DFT results

| Crystal | Space group | Theory | Cell volume per atom [Å³/atom] |
|---|---|---|---|
| Zr4W3Re5 | Amm2 | DFT (r2SCAN) | 17.8 |